DFT results

When MgTiFeRu2Rh3B2 (P2/m) is calculated with r2SCAN meta-GGA, the mass density is 8.74 g/cm^3, the energy relative to competing phases is 36 meV atom⁻¹, the E_coh is 5.77 eV/atom and the N(EF) is 0.35 per eV per atom.
We ran r2SCAN+rVV10 on Sn3WO6 (P63) and found that its mass density is 6.13 g/cm^3, its energy relative to competing phases is 93 meV atom⁻¹ and its E_coh is 5.33 eV/atom.
Experiment gives NaClO3 (P213) a density of 2.485 g/cm³ (cubic, single crystal, 298 K). We ran r2SCAN meta-GGA on NaClO3 (P213) and found that its mass density is 2.53 g/cm^3, its energy relative to competing phases is 121 meV atom⁻¹ and its E_coh is 2.91 eV/atom.
We ran r2SCAN meta-GGA on Zr4AlGe7 (I-4m2) and found that its mass density is 6.86 g/cm^3, its energy relative to competing phases is -3 meV atom⁻¹, its E_coh is 5.09 eV/atom and its N(EF) is 0.19 per eV per atom.